DFT results

With r2SCAN+rVV10, we obtain for a wurtzite-phase Al0.67Sc0.33N(0001) layer between two molybdenum (110) contacts held at the same potential (8 cation planes thick, ordered alloy with zigzag chains of the rarer cation, bcc Mo strained to fit the film, abrupt single-domain model, with Al in place of the metal of the electrode's first plane at its top interface, polarized toward the top interface, planes counted from the interface that the polarization points away from) (remark: not checked against measurements; an electrode reconstructed) an out-of-plane polar cation–anion displacement in cation layer 1 of 0.54 Å, an out-of-plane polar cation–anion displacement in cation layer 2 of 0.51 Å, an out-of-plane polar cation–anion displacement in cation layer 3 of 0.52 Å, an out-of-plane polar cation–anion displacement in cation layer 4 of 0.52 Å, an out-of-plane polar cation–anion displacement in cation layer 5 of 0.52 Å and an out-of-plane polar cation–anion displacement in cation layer 6 of 0.51 Å.
With r2SCAN+rVV10, we obtain for a ferroelectric o-phase (Pca21) ZrO2 (111) layer between two grounded Ru (0001) contacts (6 cation planes thick, hcp Ru strained to fit the film, abrupt single-domain model, polarization counted from cubic fluorite, polarized from bottom to top, with one O vacancy just above cation plane 4 from the bottom (by its place in the cubic fluorite), on a site that is threefold in the bulk, one per 46 Å², neutral cell, planes counted from the interface that the polarization points away from) (remark: not checked against measurements) an out-of-plane polar cation–anion displacement in cation layer 1 of 0.12 Å, an out-of-plane polar cation–anion displacement in cation layer 2 of 0.15 Å, an out-of-plane polar cation–anion displacement in cation layer 3 of 0.14 Å, an out-of-plane polar cation–anion displacement in cation layer 4 of 0.16 Å, an out-of-plane polar cation–anion displacement in cation layer 5 of 0.28 Å and an out-of-plane polar cation–anion displacement in cation layer 6 of 0.33 Å.